Relaxed structures from a DFT study of Al(CH3)3Br adsorbed on Al-terminated Al3Ta(110) precovered with 8.6 C per nm²

They can include metastable forms and reference structures, such as a clean host or a free molecule. Learned potentials proposed many of the starting structures, and made any amorphous part.

A slab (Al66C12Ta18), relaxed in rev-vdW-DF2 with the first 48 atoms held:
96
Lattice="10.8783 0 0 -2.7196 12.8247 0 0 0 22.5" pbc="T T F"
Al 1.36 2.138 6
Al 4.079 2.138 6
Al 6.799 2.138 6
Al 9.518 2.138 6
Al -1.36 6.412 6
Al 1.36 6.412 6
Al 4.079 6.412 6
Al 6.799 6.412 6
Al -1.36 10.687 6
Al 1.36 10.687 6
Al 4.079 10.687 6
Al 6.799 10.687 6
Al 0 0 7.36
Ta 2.72 0 7.36
Al 5.439 0 7.36
Ta 8.159 0 7.36
Ta 0 4.275 7.36
Al 2.72 4.275 7.36
Ta 5.439 4.275 7.36
Al 8.159 4.275 7.36
Al 0 8.55 7.36
Ta 2.72 8.55 7.36
Al 5.439 8.55 7.36
Ta 8.159 8.55 7.36
Al 1.36 2.138 8.72
Al 4.079 2.138 8.72
Al 6.799 2.138 8.72
Al 9.518 2.138 8.72
Al -1.36 6.412 8.72
Al 1.36 6.412 8.72
Al 4.079 6.412 8.72
Al 6.799 6.412 8.72
Al -1.36 10.687 8.72
Al 1.36 10.687 8.72
Al 4.079 10.687 8.72
Al 6.799 10.687 8.72
Ta 0 0 10.079
Al 2.72 0 10.079
Ta 5.439 0 10.079
Al 8.159 0 10.079
Al 0 4.275 10.079
Ta 2.72 4.275 10.079
Al 5.439 4.275 10.079
Ta 8.159 4.275 10.079
Ta 0 8.55 10.079
Al 2.72 8.55 10.079
Ta 5.439 8.55 10.079
Al 8.159 8.55 10.079
Al 3.987 2.088 11.301
Al 6.749 2.12 11.265
Al 9.477 2.107 11.268
Al 1.306 2.084 11.386
Al -1.43 10.644 11.367
Al 1.385 10.701 11.412
Al 4.042 10.742 11.443
Al -1.356 6.446 11.499
Al 1.429 6.394 11.547
Al 6.84 6.375 11.507
Al 4.086 6.483 11.511
Al 6.81 10.777 11.455
Ta 8.169 0.234 12.833
Ta 5.423 4.09 12.827
Ta 8.138 8.582 12.808
Al -0.006 8.681 12.772
Ta 2.702 8.669 12.846
Al 5.394 8.767 12.848
Al 8.101 3.769 12.856
Ta -0.014 4.219 12.852
Ta 0.058 12.679 12.851
Al 5.466 0.482 13.009
Al -0.023 0.445 13.16
Al 2.618 3.509 13.267
C 6.606 2.287 13.351
C 6.96 5.354 13.388
C 0.827 10.526 13.441
C 0.998 2.343 13.457
C 1.6 5.304 13.463
C -1.128 7.104 13.563
C 4.251 7.244 13.561
Al 6.833 10.72 14.107
Al -1.238 10.461 14.17
Al 4.172 10.89 14.163
C -1.461 12.333 14.29
C 9.247 0.93 14.391
Al 3.314 5.76 14.39
Al 8.639 5.768 14.449
Al 6.101 6.845 14.355
Al 0.729 6.85 14.382
C 4.017 0.653 14.546
C 9.319 3.873 14.508
C 4.138 3.963 14.465
Al 1.733 11.52 14.924
Al 7.821 2.261 15.03
Al -0.325 2.356 15.016
Al 5.128 2.308 15.063
Al 2.053 1.09 15.193

A slab (Al66C12Ta18), relaxed in rev-vdW-DF2 with the first 48 atoms held:
96
Lattice="10.8783 0 0 -2.7196 12.8247 0 0 0 22.5" pbc="T T F"
Al 1.36 2.138 6
Al 4.079 2.138 6
Al 6.799 2.138 6
Al 9.518 2.138 6
Al -1.36 6.412 6
Al 1.36 6.412 6
Al 4.079 6.412 6
Al 6.799 6.412 6
Al -1.36 10.687 6
Al 1.36 10.687 6
Al 4.079 10.687 6
Al 6.799 10.687 6
Al 0 0 7.36
Ta 2.72 0 7.36
Al 5.439 0 7.36
Ta 8.159 0 7.36
Ta 0 4.275 7.36
Al 2.72 4.275 7.36
Ta 5.439 4.275 7.36
Al 8.159 4.275 7.36
Al 0 8.55 7.36
Ta 2.72 8.55 7.36
Al 5.439 8.55 7.36
Ta 8.159 8.55 7.36
Al 1.36 2.138 8.72
Al 4.079 2.138 8.72
Al 6.799 2.138 8.72
Al 9.518 2.138 8.72
Al -1.36 6.412 8.72
Al 1.36 6.412 8.72
Al 4.079 6.412 8.72
Al 6.799 6.412 8.72
Al -1.36 10.687 8.72
Al 1.36 10.687 8.72
Al 4.079 10.687 8.72
Al 6.799 10.687 8.72
Ta 0 0 10.079
Al 2.72 0 10.079
Ta 5.439 0 10.079
Al 8.159 0 10.079
Al 0 4.275 10.079
Ta 2.72 4.275 10.079
Al 5.439 4.275 10.079
Ta 8.159 4.275 10.079
Ta 0 8.55 10.079
Al 2.72 8.55 10.079
Ta 5.439 8.55 10.079
Al 8.159 8.55 10.079
Al 9.495 2.059 11.301
Al 4.03 2.225 11.329
Al 6.723 2.163 11.297
Al 1.332 2.193 11.388
Al 6.838 6.349 11.442
Al 9.515 6.299 11.407
Al 1.299 6.441 11.393
Al 4.201 6.388 11.415
Al 4.194 10.724 11.393
Al 6.868 10.674 11.547
Al -1.298 10.761 11.494
Al 1.482 10.791 11.536
Ta 2.619 0.221 12.643
Ta 8.209 8.356 12.731
Ta 7.959 0.254 12.804
Al 8.245 3.693 12.846
Ta 5.544 4.141 12.903
Ta 0.052 4.208 12.869
Ta 2.796 8.301 12.948
Al 0.134 8.889 12.881
Al 5.319 0.417 13.018
Al 5.457 8.802 13.07
Al -2.663 12.802 13.089
Al 2.672 5.075 13.241
C 6.745 2.073 13.403
C 0.982 1.963 13.45
C 1.728 10.123 13.589
C -1.084 11.473 13.58
C 7.136 9.864 13.669
Al 9.002 6.032 14.136
Al 3.649 10.786 14.071
Al 6.355 6.509 14.155
C 9.39 0.168 14.278
Al 2.688 2.394 14.284
C 7.332 4.789 14.254
C -1.093 8.077 14.281
C 3.984 3.923 14.409
C 2.591 6.886 14.421
C 3.903 0.692 14.464
Al 9.962 2.058 14.481
C -0.138 5.122 14.576
Al 0.627 6.895 14.635
Al -1.891 10.019 14.698
Al 0.724 11.504 14.651
Al 6.148 11.161 14.799
Al 5.142 2.214 15.092
Al 7.516 3.037 15.265
Al 4.134 5.891 15.263

A slab (Al66C12Ta18), relaxed in rev-vdW-DF2 with the first 48 atoms held:
96
Lattice="10.8783 0 0 -2.7196 12.8247 0 0 0 22.5" pbc="T T F"
Al 1.36 2.138 6
Al 4.079 2.138 6
Al 6.799 2.138 6
Al 9.518 2.138 6
Al -1.36 6.412 6
Al 1.36 6.412 6
Al 4.079 6.412 6
Al 6.799 6.412 6
Al -1.36 10.687 6
Al 1.36 10.687 6
Al 4.079 10.687 6
Al 6.799 10.687 6
Al 0 0 7.36
Ta 2.72 0 7.36
Al 5.439 0 7.36
Ta 8.159 0 7.36
Ta 0 4.275 7.36
Al 2.72 4.275 7.36
Ta 5.439 4.275 7.36
Al 8.159 4.275 7.36
Al 0 8.55 7.36
Ta 2.72 8.55 7.36
Al 5.439 8.55 7.36
Ta 8.159 8.55 7.36
Al 1.36 2.138 8.72
Al 4.079 2.138 8.72
Al 6.799 2.138 8.72
Al 9.518 2.138 8.72
Al -1.36 6.412 8.72
Al 1.36 6.412 8.72
Al 4.079 6.412 8.72
Al 6.799 6.412 8.72
Al -1.36 10.687 8.72
Al 1.36 10.687 8.72
Al 4.079 10.687 8.72
Al 6.799 10.687 8.72
Ta 0 0 10.079
Al 2.72 0 10.079
Ta 5.439 0 10.079
Al 8.159 0 10.079
Al 0 4.275 10.079
Ta 2.72 4.275 10.079
Al 5.439 4.275 10.079
Ta 8.159 4.275 10.079
Ta 0 8.55 10.079
Al 2.72 8.55 10.079
Ta 5.439 8.55 10.079
Al 8.159 8.55 10.079
Al 9.494 2.062 11.303
Al 4.037 2.208 11.314
Al 6.725 2.157 11.291
Al 1.32 2.177 11.395
Al 6.832 6.341 11.438
Al 9.521 6.31 11.412
Al 4.178 10.73 11.397
Al 1.322 6.435 11.454
Al 4.181 6.413 11.489
Al 6.848 10.671 11.545
Al -1.323 10.777 11.482
Al 1.467 10.805 11.506
Ta 2.617 0.223 12.656
Ta 8.159 8.357 12.745
Ta 7.944 0.256 12.806
Al 8.246 3.701 12.845
Al 2.742 4.468 12.802
Ta 5.569 4.12 12.867
Ta 0.029 4.215 12.88
Ta 2.743 8.408 12.921
Al 0.081 8.974 12.904
Al 5.3 0.408 13.029
Al 5.411 8.813 13.067
Al -2.671 12.797 13.09
C 6.744 2.053 13.392
C 0.996 1.941 13.481
C 1.695 10.22 13.577
C -1.113 11.471 13.58
C 7.087 9.86 13.675
Al 8.979 6.041 14.142
Al 3.637 10.826 14.086
Al 6.325 6.489 14.163
C 9.383 0.166 14.277
C 7.327 4.787 14.257
C -1.131 8.11 14.27
C 3.901 3.872 14.365
C 3.883 0.684 14.496
Al 9.945 2.057 14.484
Al 2.612 2.295 14.516
C 2.519 7.195 14.497
C -0.151 5.165 14.569
Al 0.59 6.946 14.651
Al -1.944 10.037 14.714
Al 0.673 11.517 14.695
Al 6.127 11.172 14.825
Al 3.961 5.901 14.87
Al 5.132 2.227 15.069
Al 7.503 3.036 15.268

A slab (Al66C12Ta18), relaxed in rev-vdW-DF2 with the first 48 atoms held:
96
Lattice="10.8783 0 0 -2.7196 12.8247 0 0 0 22.5" pbc="T T F"
Al 1.36 2.138 6
Al 4.079 2.138 6
Al 6.799 2.138 6
Al 9.518 2.138 6
Al -1.36 6.412 6
Al 1.36 6.412 6
Al 4.079 6.412 6
Al 6.799 6.412 6
Al -1.36 10.687 6
Al 1.36 10.687 6
Al 4.079 10.687 6
Al 6.799 10.687 6
Al 0 0 7.36
Ta 2.72 0 7.36
Al 5.439 0 7.36
Ta 8.159 0 7.36
Ta 0 4.275 7.36
Al 2.72 4.275 7.36
Ta 5.439 4.275 7.36
Al 8.159 4.275 7.36
Al 0 8.55 7.36
Ta 2.72 8.55 7.36
Al 5.439 8.55 7.36
Ta 8.159 8.55 7.36
Al 1.36 2.138 8.72
Al 4.079 2.138 8.72
Al 6.799 2.138 8.72
Al 9.518 2.138 8.72
Al -1.36 6.412 8.72
Al 1.36 6.412 8.72
Al 4.079 6.412 8.72
Al 6.799 6.412 8.72
Al -1.36 10.687 8.72
Al 1.36 10.687 8.72
Al 4.079 10.687 8.72
Al 6.799 10.687 8.72
Ta 0 0 10.079
Al 2.72 0 10.079
Ta 5.439 0 10.079
Al 8.159 0 10.079
Al 0 4.275 10.079
Ta 2.72 4.275 10.079
Al 5.439 4.275 10.079
Ta 8.159 4.275 10.079
Ta 0 8.55 10.079
Al 2.72 8.55 10.079
Ta 5.439 8.55 10.079
Al 8.159 8.55 10.079
Al 9.495 2.059 11.301
Al 4.029 2.226 11.328
Al 6.723 2.163 11.296
Al 1.331 2.195 11.388
Al 6.838 6.349 11.442
Al 9.514 6.3 11.407
Al 1.298 6.441 11.393
Al 4.2 6.388 11.416
Al 4.195 10.724 11.393
Al 6.868 10.673 11.547
Al -1.297 10.762 11.493
Al 1.482 10.791 11.536
Ta 2.616 0.223 12.644
Ta 8.208 8.356 12.732
Ta 7.958 0.253 12.804
Al 8.244 3.693 12.845
Ta 5.543 4.139 12.904
Ta 0.05 4.21 12.869
Ta 2.796 8.301 12.947
Al 0.133 8.89 12.881
Al 5.317 0.421 13.018
Al 5.456 8.803 13.072
Al -2.664 12.801 13.09
Al 2.671 5.074 13.241
C 0.981 1.962 13.45
C 6.745 2.072 13.402
C 1.727 10.121 13.59
C -1.084 11.473 13.579
C 7.136 9.864 13.67
Al 8.999 6.033 14.138
Al 3.647 10.787 14.071
Al 6.353 6.508 14.154
C 9.389 0.167 14.278
Al 2.686 2.395 14.285
C 7.33 4.788 14.253
C -1.093 8.077 14.28
C 3.983 3.923 14.409
C 2.588 6.887 14.42
C 3.901 0.692 14.465
Al 9.962 2.058 14.479
C -0.143 5.121 14.578
Al 0.625 6.893 14.633
Al -1.891 10.019 14.699
Al 0.723 11.504 14.651
Al 6.147 11.161 14.799
Al 5.138 2.214 15.095
Al 7.514 3.036 15.263
Al 4.132 5.892 15.263

A slab (Al67BrC15H9Ta18), relaxed in rev-vdW-DF2 with the first 48 atoms held:
110
Lattice="10.8783 0 0 -2.7196 12.8247 0 0 0 27.5" pbc="T T F"
Al 1.36 2.138 6
Al 4.079 2.138 6
Al 6.799 2.138 6
Al 9.518 2.138 6
Al -1.36 6.412 6
Al 1.36 6.412 6
Al 4.079 6.412 6
Al 6.799 6.412 6
Al -1.36 10.687 6
Al 1.36 10.687 6
Al 4.079 10.687 6
Al 6.799 10.687 6
Al 0 0 7.36
Ta 2.72 0 7.36
Al 5.439 0 7.36
Ta 8.159 0 7.36
Ta 0 4.275 7.36
Al 2.72 4.275 7.36
Ta 5.439 4.275 7.36
Al 8.159 4.275 7.36
Al 0 8.55 7.36
Ta 2.72 8.55 7.36
Al 5.439 8.55 7.36
Ta 8.159 8.55 7.36
Al 1.36 2.138 8.72
Al 4.079 2.138 8.72
Al 6.799 2.138 8.72
Al 9.518 2.138 8.72
Al -1.36 6.412 8.72
Al 1.36 6.412 8.72
Al 4.079 6.412 8.72
Al 6.799 6.412 8.72
Al -1.36 10.687 8.72
Al 1.36 10.687 8.72
Al 4.079 10.687 8.72
Al 6.799 10.687 8.72
Ta 0 0 10.079
Al 2.72 0 10.079
Ta 5.439 0 10.079
Al 8.159 0 10.079
Al 0 4.275 10.079
Ta 2.72 4.275 10.079
Al 5.439 4.275 10.079
Ta 8.159 4.275 10.079
Ta 0 8.55 10.079
Al 2.72 8.55 10.079
Ta 5.439 8.55 10.079
Al 8.159 8.55 10.079
Al 6.699 2.137 11.248
Al 1.27 2.123 11.263
Al 4.02 2.107 11.26
Al 9.455 2.102 11.253
Al -1.306 10.71 11.336
Al 6.871 6.382 11.376
Al 4.123 10.742 11.389
Al 1.442 6.289 11.558
Al -1.322 6.39 11.591
Al 4.162 6.428 11.583
Al 1.397 10.79 11.561
Al 6.843 10.796 11.551
Ta 7.937 0.287 12.703
Ta 2.476 0.208 12.758
Ta 8.123 8.546 12.773
Ta 2.702 8.613 12.798
Al 2.675 3.69 12.867
Al 8.12 3.655 12.908
Ta 0.007 4.017 12.886
Ta 5.497 4.049 12.907
Al 5.274 0.4 12.974
Al 10.69 0.424 12.979
Al -0.06 8.852 13.002
Al 5.399 9.008 13.083
C 6.691 2.075 13.342
C 1.233 2.093 13.361
C 1.568 5.234 13.595
C -1.255 7.079 13.67
C 4.226 7.207 13.67
C 1.798 10.212 13.719
C 7.188 10.157 13.717
Al 6.17 6.761 13.944
Al -1.731 10.926 13.916
C 6.965 5.013 13.971
Al 3.748 10.969 14.088
Al 0.636 6.773 14.277
Al 3.365 5.596 14.428
C 3.958 0.622 14.541
C 9.472 3.61 14.512
C 3.967 3.655 14.477
C 9.367 0.573 14.555
Al 8.788 5.514 14.552
Al 6.186 11.478 14.819
Al 0.876 11.532 14.885
Al 2.591 2.083 15.007
Al 8.023 2.051 15.039
Al 5.328 2.159 15.03
Al -0.102 2.1 15.059
H 0.355 9.668 16.093
H 8.578 8.624 16.294
C 0.547 10.581 16.684
Br 0.868 6.88 16.818
H -0.318 11.085 17.135
H 1.479 10.591 17.262
C 8.71 8.709 17.386
H 8.125 9.582 17.721
H 8.252 7.816 17.844
Al -0.283 8.855 17.887
H 1.61 8.988 19.632
C 0.51 8.97 19.667
H 0.178 9.883 20.187
H 0.213 8.112 20.29

A slab (Al67BrC15H9Ta18), relaxed in rev-vdW-DF2 with the first 48 atoms held:
110
Lattice="10.8783 0 0 -2.7196 12.8247 0 0 0 27.5" pbc="T T F"
Al 1.36 2.138 6
Al 4.079 2.138 6
Al 6.799 2.138 6
Al 9.518 2.138 6
Al -1.36 6.412 6
Al 1.36 6.412 6
Al 4.079 6.412 6
Al 6.799 6.412 6
Al -1.36 10.687 6
Al 1.36 10.687 6
Al 4.079 10.687 6
Al 6.799 10.687 6
Al 0 0 7.36
Ta 2.72 0 7.36
Al 5.439 0 7.36
Ta 8.159 0 7.36
Ta 0 4.275 7.36
Al 2.72 4.275 7.36
Ta 5.439 4.275 7.36
Al 8.159 4.275 7.36
Al 0 8.55 7.36
Ta 2.72 8.55 7.36
Al 5.439 8.55 7.36
Ta 8.159 8.55 7.36
Al 1.36 2.138 8.72
Al 4.079 2.138 8.72
Al 6.799 2.138 8.72
Al 9.518 2.138 8.72
Al -1.36 6.412 8.72
Al 1.36 6.412 8.72
Al 4.079 6.412 8.72
Al 6.799 6.412 8.72
Al -1.36 10.687 8.72
Al 1.36 10.687 8.72
Al 4.079 10.687 8.72
Al 6.799 10.687 8.72
Ta 0 0 10.079
Al 2.72 0 10.079
Ta 5.439 0 10.079
Al 8.159 0 10.079
Al 0 4.275 10.079
Ta 2.72 4.275 10.079
Al 5.439 4.275 10.079
Ta 8.159 4.275 10.079
Ta 0 8.55 10.079
Al 2.72 8.55 10.079
Ta 5.439 8.55 10.079
Al 8.159 8.55 10.079
Al 6.732 2.127 11.267
Al 9.484 2.071 11.29
Al 1.288 2.167 11.279
Al 4.021 2.178 11.298
Al 1.427 6.388 11.36
Al 4.108 10.703 11.383
Al 6.882 6.302 11.521
Al -1.266 6.391 11.54
Al -1.39 10.717 11.49
Al 4.102 6.373 11.56
Al 6.814 10.747 11.58
Al 1.376 10.793 11.567
Ta 2.57 0.332 12.68
Ta 7.979 0.22 12.756
Al 8.145 3.728 12.826
Ta 8.184 8.449 12.756
Ta 2.684 8.52 12.757
Ta 0.13 4.083 12.89
Ta 5.472 4.086 12.922
Al 5.293 0.4 13.047
Al 5.378 8.756 12.952
Al -0.045 8.956 13.023
Al 10.804 0.198 13.123
C 1.145 2.022 13.387
C 6.613 2.157 13.354
Al 2.7 3.318 13.447
C 7.062 5.346 13.497
C 4.201 7.051 13.583
C -1.173 7.237 13.691
C 1.65 10.072 13.741
Al 0.767 6.707 13.899
C 1.553 4.95 14.018
Al 3.739 10.826 14.017
C -1.271 12.054 14.304
Al 8.838 5.606 14.396
Al 6.069 6.792 14.361
Al 8.442 10.475 14.432
C 9.248 0.616 14.472
C 9.365 3.672 14.472
C 3.952 0.594 14.626
C 4.277 3.871 14.568
Al 3.322 5.61 14.649
Al 0.664 11.504 14.633
Al -0.278 2.141 14.947
Al 7.905 2.137 14.987
Al 5.188 2.174 15.089
Al 6.056 11.575 15.18
Al 2.023 0.938 15.289
C 5.986 6.86 16.403
H 5.262 7.689 16.433
H 5.627 5.821 16.503
H 6.952 7.068 16.876
Br 2.679 6.284 17.039
Al 4.785 6.67 18.306
H 4.365 9.213 18.4
H 5.274 4.142 18.466
C 4.674 8.441 19.123
C 5.305 4.993 19.166
H 5.647 8.75 19.539
H 6.328 5.05 19.572
H 4.636 4.751 20.006
H 3.949 8.457 19.952

A slab (Al67BrC15H9Ta18), relaxed in rev-vdW-DF2 with the first 48 atoms held:
110
Lattice="10.8783 0 0 -2.7196 12.8247 0 0 0 27.5" pbc="T T F"
Al 1.36 2.138 6
Al 4.079 2.138 6
Al 6.799 2.138 6
Al 9.518 2.138 6
Al -1.36 6.412 6
Al 1.36 6.412 6
Al 4.079 6.412 6
Al 6.799 6.412 6
Al -1.36 10.687 6
Al 1.36 10.687 6
Al 4.079 10.687 6
Al 6.799 10.687 6
Al 0 0 7.36
Ta 2.72 0 7.36
Al 5.439 0 7.36
Ta 8.159 0 7.36
Ta 0 4.275 7.36
Al 2.72 4.275 7.36
Ta 5.439 4.275 7.36
Al 8.159 4.275 7.36
Al 0 8.55 7.36
Ta 2.72 8.55 7.36
Al 5.439 8.55 7.36
Ta 8.159 8.55 7.36
Al 1.36 2.138 8.72
Al 4.079 2.138 8.72
Al 6.799 2.138 8.72
Al 9.518 2.138 8.72
Al -1.36 6.412 8.72
Al 1.36 6.412 8.72
Al 4.079 6.412 8.72
Al 6.799 6.412 8.72
Al -1.36 10.687 8.72
Al 1.36 10.687 8.72
Al 4.079 10.687 8.72
Al 6.799 10.687 8.72
Ta 0 0 10.079
Al 2.72 0 10.079
Ta 5.439 0 10.079
Al 8.159 0 10.079
Al 0 4.275 10.079
Ta 2.72 4.275 10.079
Al 5.439 4.275 10.079
Ta 8.159 4.275 10.079
Ta 0 8.55 10.079
Al 2.72 8.55 10.079
Ta 5.439 8.55 10.079
Al 8.159 8.55 10.079
Al 6.732 2.127 11.267
Al 9.484 2.072 11.29
Al 1.288 2.167 11.278
Al 4.021 2.178 11.298
Al 1.427 6.388 11.36
Al 4.108 10.703 11.383
Al 6.883 6.302 11.521
Al -1.266 6.39 11.54
Al -1.389 10.717 11.49
Al 4.102 6.373 11.559
Al 6.814 10.748 11.58
Al 1.376 10.793 11.567
Ta 2.571 0.332 12.68
Ta 7.98 0.22 12.756
Al 8.145 3.729 12.826
Ta 8.185 8.449 12.755
Ta 2.685 8.52 12.756
Ta 0.131 4.084 12.89
Ta 5.472 4.086 12.922
Al 5.294 0.4 13.047
Al 5.379 8.755 12.95
Al -0.045 8.956 13.023
Al 10.805 0.198 13.123
C 1.145 2.023 13.387
C 6.613 2.157 13.354
Al 2.701 3.319 13.446
C 7.062 5.346 13.499
C 4.201 7.051 13.583
C -1.173 7.236 13.691
C 1.65 10.072 13.742
Al 0.767 6.707 13.899
C 1.553 4.951 14.019
Al 3.739 10.826 14.017
C -1.27 12.055 14.304
Al 8.837 5.606 14.398
Al 6.069 6.792 14.361
Al 8.442 10.475 14.431
C 9.248 0.616 14.472
C 9.366 3.673 14.471
C 3.952 0.594 14.627
C 4.276 3.87 14.567
Al 3.323 5.61 14.649
Al 0.664 11.504 14.633
Al -0.277 2.142 14.947
Al 7.906 2.137 14.986
Al 5.188 2.175 15.089
Al 6.057 11.575 15.18
Al 2.023 0.938 15.289
C 5.979 6.9 16.401
H 5.254 7.729 16.395
H 5.618 5.866 16.537
H 6.94 7.126 16.874
Br 2.675 6.286 17.039
H 4.272 9.341 18.223
Al 4.756 6.807 18.297
H 5.308 4.311 18.631
C 4.592 8.625 18.996
C 5.308 5.206 19.273
H 5.553 8.983 19.4
H 6.323 5.318 19.686
H 3.857 8.674 19.816
H 4.633 5.002 20.119

A slab (Al66C12Ta18), relaxed in rev-vdW-DF2 with the first 48 atoms held:
96
Lattice="10.8783 0 0 -2.7196 12.8247 0 0 0 27.5" pbc="T T F"
Al 1.36 2.138 6
Al 4.079 2.138 6
Al 6.799 2.138 6
Al 9.518 2.138 6
Al -1.36 6.412 6
Al 1.36 6.412 6
Al 4.079 6.412 6
Al 6.799 6.412 6
Al -1.36 10.687 6
Al 1.36 10.687 6
Al 4.079 10.687 6
Al 6.799 10.687 6
Al 0 0 7.36
Ta 2.72 0 7.36
Al 5.439 0 7.36
Ta 8.159 0 7.36
Ta 0 4.275 7.36
Al 2.72 4.275 7.36
Ta 5.439 4.275 7.36
Al 8.159 4.275 7.36
Al 0 8.55 7.36
Ta 2.72 8.55 7.36
Al 5.439 8.55 7.36
Ta 8.159 8.55 7.36
Al 1.36 2.138 8.72
Al 4.079 2.138 8.72
Al 6.799 2.138 8.72
Al 9.518 2.138 8.72
Al -1.36 6.412 8.72
Al 1.36 6.412 8.72
Al 4.079 6.412 8.72
Al 6.799 6.412 8.72
Al -1.36 10.687 8.72
Al 1.36 10.687 8.72
Al 4.079 10.687 8.72
Al 6.799 10.687 8.72
Ta 0 0 10.079
Al 2.72 0 10.079
Ta 5.439 0 10.079
Al 8.159 0 10.079
Al 0 4.275 10.079
Ta 2.72 4.275 10.079
Al 5.439 4.275 10.079
Ta 8.159 4.275 10.079
Ta 0 8.55 10.079
Al 2.72 8.55 10.079
Ta 5.439 8.55 10.079
Al 8.159 8.55 10.079
Al 6.739 2.114 11.252
Al 9.496 2.064 11.288
Al 1.29 2.169 11.28
Al 4.018 2.169 11.286
Al 1.439 6.396 11.371
Al 4.102 10.71 11.382
Al 6.884 6.319 11.511
Al -1.26 6.405 11.541
Al 4.112 6.384 11.546
Al -1.39 10.712 11.495
Al 6.82 10.746 11.582
Al 1.366 10.791 11.564
Ta 2.573 0.324 12.679
Ta 2.685 8.536 12.749
Ta 7.988 0.223 12.756
Al 8.175 3.684 12.837
Ta 8.176 8.454 12.77
Ta 5.495 4.025 12.879
Ta 0.148 4.08 12.923
Al 5.295 0.397 13.036
Al 5.374 8.806 12.951
Al -0.047 8.911 13.002
Al 10.811 0.199 13.126
C 6.632 2.125 13.341
C 1.133 2.027 13.388
C 7.066 5.285 13.446
Al 2.72 3.27 13.455
C 4.262 7.102 13.587
C -1.132 7.155 13.642
C 1.648 10.07 13.741
Al 0.808 6.706 13.948
C 1.606 4.95 14.028
Al 3.73 10.838 14.023
Al 6.158 6.817 14.281
C -1.271 12.06 14.307
Al 8.781 5.62 14.44
Al 8.462 10.47 14.445
C 9.251 0.607 14.473
C 9.38 3.682 14.481
Al 3.43 5.579 14.48
C 3.955 0.587 14.621
C 4.306 3.835 14.554
Al 0.66 11.497 14.631
Al -0.278 2.131 14.965
Al 7.908 2.119 15
Al 5.208 2.152 15.094
Al 6.061 11.559 15.167
Al 2.027 0.933 15.297
